At the DFT (r2SCAN) level, ordered In0.8Ga0.2Sb [R-3m, #166] shows a ΔHf of -0.02 eV atom⁻¹.